Computed values

According to B2GP-PLYP-D3(BJ)//ωB97X-D3(BJ), the gas-phase dissociative ionization e⁻ + SiHMeCl2 → SiHCl2⁺ + CH3 + 2 e⁻ (remark: not checked against measurements) has a thermochemical threshold E_th(0 K) of 11.64 eV.
According to r2SCAN+rVV10, polar orthorhombic (Pca21) ZrO2 with Y on 12.5% of the cation sites and W on 6.25% of the cation sites (stress-free, one quasi-random Zr26Y4W2O64 cell) has an effective coordination number of Y of 6.7, an average bond length l_av of Y of 2.267 Å, an effective coordination number of Zr of 6.6, an average bond length l_av of Zr of 2.143 Å, an effective coordination number of W of 5.5 and an average bond length l_av of W of 1.928 Å.
At the r2SCAN level, one extra Cu atom in a BPSG network with three B and two P to every 14 Si (charge +1, mean over cells) (remark: the glass is a bond-switching model) shows a Bader charge of copper (Cu) at the saddle point of the diffusion hop of 0.76 e, a total magnetisation at the diffusion saddle point of 0 Bohr magnetons, a d_min(Cu–X), X = any atom, migration saddle point of 1.98 Å and a deformation energy of the glass at the diffusion transition state of 0.56 eV.
According to transition-state theory on rev-vdW-DF2//r2SCAN+rVV10, H2 adsorbed on wurtzite CoO(0001) with 5.7 bridging OH per nm² (a model of cobalt's native oxide), carrying the product of MoCl5 → MoCl4* + Cl* (1.40 nm² cell, gas at 10 Pa) (remark: not checked against measurements; the precursor's own reaction is doubtful; this method nearly closes the oxide's gap) has a log10 θ_eq of the intact molecule at 250 °C, neglecting reactions of -10.6.